Simulation summary

a fit to the RPA's screening (on r2SCAN's bands) gives KTlBi2S4 (P2/m) an inverse screening length of 1.19 Å⁻¹.
a fit to the RPA's screening (on r2SCAN's bands) gives CsTl<sub>7</sub>(TeO<sub>3</sub>)<sub>4</sub> (#1) an inverse screening length of 1.24 Å⁻¹.
a fit to the RPA's screening (on r2SCAN's bands) predicts that Ge<sub>2</sub>PoO<sub>6</sub> (#162) has an inverse screening length of 1.42 Å⁻¹.
a fit to the RPA's screening (on r2SCAN's bands) predicts that Ga<sub>3</sub>AsSe<sub>2</sub> (#156) has an inverse screening length of 1.20 Å⁻¹.
a fit to the RPA's screening (on r2SCAN's bands) predicts that cubic antiperovskite Ca<sub>3</sub>SbN has an inverse screening length of 1.23 Å⁻¹.
a fit to the RPA's screening (on r2SCAN's bands) gives MgIn2Se4 (I-4) an inverse screening length of 1.16 Å⁻¹.
a fit to the RPA's screening (on r2SCAN's bands) predicts that Ca<sub>2</sub>SbI (#166) has an inverse screening length of 1.15 Å⁻¹.
a fit to the RPA's screening (on r2SCAN's bands) gives CuZn4PS3 (P3m1) an inverse screening length of 1.26 Å⁻¹.
a fit to the RPA's screening (on r2SCAN's bands) predicts that YGaGeO<sub>5</sub> (#55) has an inverse screening length of 1.46 Å⁻¹.
a fit to the RPA's screening (on r2SCAN's bands) gives NaAgTe (#62) an inverse screening length of 1.17 Å⁻¹.
a fit to the RPA's screening (on r2SCAN's bands) predicts that MgIn<sub>2</sub>SiP<sub>4</sub> (#121) has an inverse screening length of 1.20 Å⁻¹.
a fit to the RPA's screening (on r2SCAN's bands) gives strontium hydride (SrH<sub>2</sub>) (#225) an inverse screening length of 1.20 Å⁻¹.
a fit to the RPA's screening (on r2SCAN's bands) predicts that CsNaCdSe2 (I-4m2) has an inverse screening length of 1.15 Å⁻¹.
a fit to the RPA's screening (on r2SCAN's bands) gives alpha′-gallium(III) sulfide (#9) an inverse screening length of 1.25 Å⁻¹.
a fit to the RPA's screening (on r2SCAN's bands) gives NaHSe (P21/m) an inverse screening length of 1.13 Å⁻¹.
a fit to the RPA's screening (on r2SCAN's bands) predicts that PbCdGeS<sub>4</sub> (#82) has an inverse screening length of 1.23 Å⁻¹.
a fit to the RPA's screening (on r2SCAN's bands) predicts that Li<sub>2</sub>Ge<sub>3</sub>ON<sub>4</sub> (#8) has an inverse screening length of 1.38 Å⁻¹.
a fit to the RPA's screening (on r2SCAN's bands) gives wurtzite zinc polonide an inverse screening length of 1.13 Å⁻¹.
a fit to the RPA's screening (on r2SCAN's bands) gives Na<sub>2</sub>SnSe<sub>3</sub> (#36) an inverse screening length of 1.08 Å⁻¹.
a fit to the RPA's screening (on r2SCAN's bands) predicts that Ag<sub>2</sub>CdTeI<sub>2</sub> (#44) has an inverse screening length of 1.15 Å⁻¹.
a fit to the RPA's screening (on r2SCAN's bands) predicts that Bi<sub>2</sub>OS<sub>2</sub> (#129) has an inverse screening length of 1.24 Å⁻¹.
a fit to the RPA's screening (on r2SCAN's bands) predicts that SnB<sub>2</sub>O<sub>3</sub>F<sub>2</sub> (#157) has an inverse screening length of 1.44 Å⁻¹.
a fit to the RPA's screening (on r2SCAN's bands) gives NH<sub>4</sub>SnF<sub>3</sub> (#8) an inverse screening length of 1.25 Å⁻¹.
a fit to the RPA's screening (on r2SCAN's bands) gives CsH (Cmcm) an inverse screening length of 1.15 Å⁻¹.